Computed values

LaCo3CuC (P6/mmm)
functional: MACE-MPA-0 (machine-learned potential)
C44: 44.71 GPa
Poisson's ratio (Voigt–Reuss–Hill average): 0.324
longitudinal sound velocity vl (polycrystalline): 5.030 km s⁻¹
polycrystalline transverse sound velocity: 2.567 km s⁻¹
elastic-constant Debye temperature TD: 365.5 K

B5PAs2Sb2 (I-4m2)
functional: PET-OMAD-S+D3(BJ) (machine-learned potential)
C44: 110.5 GPa
Poisson's ratio (Voigt–Reuss–Hill average): 0.214
calculated Vickers hardness (empirical relation): 14.02 GPa
longitudinal sound velocity vl (polycrystalline): 6.789 km s⁻¹
polycrystalline transverse sound velocity: 4.095 km s⁻¹
elastic-constant Debye temperature TD: 554.7 K

Nb5 Pt2 (I4/mmm, no. 139)
functional: MACE-MPA-0 (machine-learned potential)
C44: 44.33 GPa
Poisson's ratio (Voigt–Reuss–Hill average): 0.365
longitudinal sound velocity vl (polycrystalline): 4.822 km s⁻¹
polycrystalline transverse sound velocity: 2.221 km s⁻¹
elastic-constant Debye temperature TD: 287.1 K

Co4Cu3 (I4/mmm)
functional: MACE-MPA-0 (machine-learned potential)
C44: 105.0 GPa
Poisson's ratio (Voigt–Reuss–Hill average): 0.293
longitudinal sound velocity vl (polycrystalline): 5.291 km s⁻¹
polycrystalline transverse sound velocity: 2.861 km s⁻¹
elastic-constant Debye temperature TD: 422.6 K

La2 Pd2 Tl1 (P4/mbm, no. 127)
functional: MACE-MPA-0 (machine-learned potential)
C44: 29.89 GPa
Poisson's ratio (Voigt–Reuss–Hill average): 0.316
longitudinal sound velocity vl (polycrystalline): 3.276 km s⁻¹
polycrystalline transverse sound velocity: 1.700 km s⁻¹
elastic-constant Debye temperature TD: 192.6 K

Ge1 Mg1 O6 Te1 (P312, no. 149), in the unit cell of CdGeTeO6
functional: SevenNet-l3i5 (machine-learned potential)
C44: 17.53 GPa
Poisson's ratio (Voigt–Reuss–Hill average): 0.277
longitudinal sound velocity vl (polycrystalline): 5.061 km s⁻¹
polycrystalline transverse sound velocity: 2.811 km s⁻¹
elastic-constant Debye temperature TD: 400.9 K

AgScPt2Ga2 (P-3m1)
functional: PET-MAD-S 1.6 (machine-learned potential)
C44: 40.69 GPa
Poisson's ratio (Voigt–Reuss–Hill average): 0.346
longitudinal sound velocity vl (polycrystalline): 4.099 km s⁻¹
polycrystalline transverse sound velocity: 1.990 km s⁻¹
elastic-constant Debye temperature TD: 262.4 K

As1 Cu1 N2 (I-42d, no. 122)
functional: PBEsol+D3
C44: 77.02 GPa
Poisson's ratio (Voigt–Reuss–Hill average): 0.340
longitudinal sound velocity vl (polycrystalline): 6.216 km s⁻¹
polycrystalline transverse sound velocity: 3.060 km s⁻¹
elastic-constant Debye temperature TD: 458.1 K

As1 In6 N5 (P31m, no. 157)
functional: SevenNet-l3i5 (machine-learned potential)
C44: 32.67 GPa
Poisson's ratio (Voigt–Reuss–Hill average): 0.340
calculated Vickers hardness (empirical relation): 5.528 GPa
longitudinal sound velocity vl (polycrystalline): 4.833 km s⁻¹
polycrystalline transverse sound velocity: 2.379 km s⁻¹
elastic-constant Debye temperature TD: 304.4 K

Al2 Co1 Ti2 (R3m, no. 160)
functional: SevenNet-0 (machine-learned potential)
C44: 20.53 GPa
Poisson's ratio (Voigt–Reuss–Hill average): 0.453
longitudinal sound velocity vl (polycrystalline): 5.832 km s⁻¹
polycrystalline transverse sound velocity: 1.704 km s⁻¹
elastic-constant Debye temperature TD: 232.6 K

FeCo3Pd3 (R3m)
functional: EAM (force field)
C44: 52.46 GPa
Poisson's ratio (Voigt–Reuss–Hill average): 0.352
longitudinal sound velocity vl (polycrystalline): 5.064 km s⁻¹
polycrystalline transverse sound velocity: 2.420 km s⁻¹
elastic-constant Debye temperature TD: 344.6 K

Al3 Au4 La1 (P4/mmm, no. 123)
functional: PET-OMAD-S (machine-learned potential)
C44: 22.39 GPa
Poisson's ratio (Voigt–Reuss–Hill average): 0.382
longitudinal sound velocity vl (polycrystalline): 3.525 km s⁻¹
polycrystalline transverse sound velocity: 1.538 km s⁻¹
elastic-constant Debye temperature TD: 191.9 K

S1 Se1 Zr2 (P-3m1, no. 164)
functional: MACE-MPA-0 (machine-learned potential)
C44: 124.8 GPa
Poisson's ratio (Voigt–Reuss–Hill average): 0.263
longitudinal sound velocity vl (polycrystalline): 6.421 km s⁻¹
polycrystalline transverse sound velocity: 3.639 km s⁻¹
elastic-constant Debye temperature TD: 452.2 K

La1 S2 Tl1 (R-3m, no. 166)
functional: MACE-MPA-0 (machine-learned potential)
C44: 18.02 GPa
Poisson's ratio (Voigt–Reuss–Hill average): 0.281
longitudinal sound velocity vl (polycrystalline): 3.411 km s⁻¹
polycrystalline transverse sound velocity: 1.882 km s⁻¹
elastic-constant Debye temperature TD: 201.1 K

Nb1 Ti5 (P6/mmm, no. 191)
functional: MACE-MPA-0 (machine-learned potential)
C44: 17.83 GPa
Poisson's ratio (Voigt–Reuss–Hill average): 0.399
longitudinal sound velocity vl (polycrystalline): 5.880 km s⁻¹
polycrystalline transverse sound velocity: 2.410 km s⁻¹
elastic-constant Debye temperature TD: 314.1 K

Ca1 Ge1 Ni2 Si1 (P4/nmm, no. 129), in the unit cell of CaPt2GeSi
functional: GGA-PBEsol
C44: 34.72 GPa
Poisson's ratio (Voigt–Reuss–Hill average): 0.239
longitudinal sound velocity vl (polycrystalline): 4.370 km s⁻¹
polycrystalline transverse sound velocity: 2.559 km s⁻¹
elastic-constant Debye temperature TD: 323.4 K